Computed values

Q: What does r²SCAN give for C30H28N4 in P-1?
A: The r2SCAN E_g w/o SOC is 3.20 eV.

Q: What does r²SCAN give for C4H5N2SCl in Cmcm?
A: The r2SCAN E_g w/o SOC is 2.22 eV.

Task: estimate the r²SCAN result for Ba5(PO4)3Br in P63/m.
Answer: r2SCAN E_g w/o SOC 5.81 eV

Task: estimate the r²SCAN result for K2NiF6 in Fm-3m.
Answer: r2SCAN E_g w/o SOC 2.53 eV

Task: estimate the r²SCAN result for NaBr·2H2O in P21/c.
Answer: r2SCAN E_g w/o SOC 5.04 eV

Q: What does r²SCAN give for C9H16O5Si2 in C2/c?
A: The r2SCAN E_g w/o SOC is 6.45 eV.

Task: estimate the r²SCAN result for Ra2HgO2I2 in C2/m.
Answer: r2SCAN E_g w/o SOC 3.56 eV

Q: What does r²SCAN give for Tl4GeS4 in Cc?
A: The r2SCAN E_g w/o SOC is 1.96 eV.
As measured, Tl4GeS4 (phase not stated) has a band gap of 2.1 eV.